Q: What does DFT-r2SCAN give for Ba3Rh7Zn2 (R-3m)?
A: The interband contribution to ε2 at 3 eV is 12 and the interband contribution to ε2 at 5 eV is 6.6.

Task: estimate the DFT-r2SCAN result for PdSc6Zn5 (Cmmm).
Answer: interband contribution to ε2 at 3 eV 10 and interband contribution to ε2 at 5 eV 8.4

Task: estimate the r2SCAN+rVV10 result for Ca2RhY (Amm2).
Answer: interband contribution to ε2 at 3 eV 7.0 and interband contribution to ε2 at 5 eV 3.9

Q: What does DFT-r2SCAN give for Ge4NbNi15 (P4/mmm)?
A: The interband contribution to ε2 at 3 eV is 14 and the interband contribution to ε2 at 5 eV is 8.5.

Q: What does DFT-r2SCAN give for Ag3AuSr (I4mm)?
A: The interband contribution to ε2 at 3 eV is 3.4 and the interband contribution to ε2 at 5 eV is 4.1.

Q: What does DFT-r2SCAN give for AlCuHf (P-62m)?
A: The interband contribution to ε2 at 3 eV is 13 and the interband contribution to ε2 at 5 eV is 9.2.

Task: estimate the DFT-r2SCAN result for MgNiIn2 (Cmcm).
Answer: interband contribution to ε2 at 3 eV 15 and interband contribution to ε2 at 5 eV 5.0

Q: What does DFT-r2SCAN give for Au4CuPd2 (C2/m)?
A: The interband contribution to ε2 at 3 eV is 10 and the interband contribution to ε2 at 5 eV is 5.0.

Task: estimate the DFT-r2SCAN result for Ag12Ga5Sr2 (R-3m).
Answer: interband contribution to ε2 at 3 eV 6.5 and interband contribution to ε2 at 5 eV 4.3

Q: What does DFT-r2SCAN give for MgIn6Bi (C2/m)?
A: The interband contribution to ε2 at 0.5 eV is 112, the interband contribution to ε2 at 0.75 eV is 91, the interband contribution to ε2 at 1 eV is 87, the interband contribution to ε2 at 1.25 eV is 58, the interband contribution to ε2 at 1.5 eV is 41 and the interband contribution to ε2 at 2 eV is 24.

Task: estimate the DFT-r2SCAN result for Ga3RhZr3 (Cmcm).
Answer: interband contribution to ε2 at 3 eV 12 and interband contribution to ε2 at 5 eV 8.3

Task: estimate the r2SCAN+rVV10 result for CuFr2O2 (I4/mmm).
Answer: interband contribution to ε2 at 0.5 eV 0.09, interband contribution to ε2 at 0.75 eV 0.00, interband contribution to ε2 at 1 eV 0.00, interband contribution to ε2 at 1.25 eV 0.00, interband contribution to ε2 at 1.5 eV 2.9 and interband contribution to ε2 at 2 eV 1.0

Q: What does DFT-r2SCAN give for ScMg3Zn8 (R3m)?
A: The interband contribution to ε2 at 0.5 eV is 155, the interband contribution to ε2 at 0.75 eV is 87, the interband contribution to ε2 at 1 eV is 56, the interband contribution to ε2 at 1.25 eV is 48, the interband contribution to ε2 at 1.5 eV is 38 and the interband contribution to ε2 at 2 eV is 29.

Task: estimate the DFT-r2SCAN result for FeGa2MgRh4 (P4/mmm).
Answer: interband contribution to ε2 at 0.5 eV 20, interband contribution to ε2 at 0.75 eV 27, interband contribution to ε2 at 1 eV 23, interband contribution to ε2 at 1.25 eV 27, interband contribution to ε2 at 1.5 eV 25 and interband contribution to ε2 at 2 eV 25

Q: What does DFT-r2SCAN give for HfZr5Ti2 (Immm)?
A: The interband contribution to ε2 at 3 eV is 16 and the interband contribution to ε2 at 5 eV is 7.2.

Task: estimate the DFT-r2SCAN result for Fe2HfTi (P4/mmm).
Answer: interband contribution to ε2 at 3 eV 31 and interband contribution to ε2 at 5 eV 12

Task: estimate the r2SCAN+rVV10 result for AgGe2SbTe4 (Fmm2).
Answer: interband contribution to ε2 at 3 eV 16 and interband contribution to ε2 at 5 eV 5.0

Task: estimate the DFT-r2SCAN result for CInMn3 (Pm-3m).
Answer: interband contribution to ε2 at 3 eV 13 and interband contribution to ε2 at 5 eV 8.6

Q: What does DFT-r2SCAN give for Fe5Si (Cmmm)?
A: The interband contribution to ε2 at 3 eV is 14 and the interband contribution to ε2 at 5 eV is 6.9.

Task: estimate the DFT-r2SCAN result for Au8GaAl2 (C2/m).
Answer: interband contribution to ε2 at 3 eV 10 and interband contribution to ε2 at 5 eV 4.5

Q: What does DFT-r2SCAN give for SrNiAs (P63/mmc)?
A: The interband contribution to ε2 at 0.5 eV is 1.7, the interband contribution to ε2 at 0.75 eV is 31, the interband contribution to ε2 at 1 eV is 12, the interband contribution to ε2 at 1.25 eV is 9.8, the interband contribution to ε2 at 1.5 eV is 9.5 and the interband contribution to ε2 at 2 eV is 5.9.

Q: What does DFT-r2SCAN give for Al5GeSr5 (P-6m2)?
A: The interband contribution to ε2 at 3 eV is 12 and the interband contribution to ε2 at 5 eV is 4.9.

Q: What does r2SCAN+rVV10 give for AuBa4I2Ir (P2/m)?
A: The interband contribution to ε2 at 0.5 eV is 2.5, the interband contribution to ε2 at 0.75 eV is 3.6, the interband contribution to ε2 at 1 eV is 4.3, the interband contribution to ε2 at 1.25 eV is 4.2, the interband contribution to ε2 at 1.5 eV is 3.2 and the interband contribution to ε2 at 2 eV is 3.7.

Task: estimate the DFT-r2SCAN result for Y2Pd3GaGe4 (P-4m2).
Answer: interband contribution to ε2 at 3 eV 15 and interband contribution to ε2 at 5 eV 8.2